Computed values

Crystal, Symmetry, Method, Mean atomic volume [Å³/atom]
Hf2MoPt, P4/mmm, r²SCAN, 18
monoclinic Au4Ba7Cu, "Cm, monoclinic", r²SCAN, 40